Simulation summary

Calculations on Lu₂InSn₃O₆ in C2/m (-3% biaxial strain parallel to (010)) with SevenNet-l3i5 (machine-learned potential) yield a volume per atom of 15.5 Å3/atom.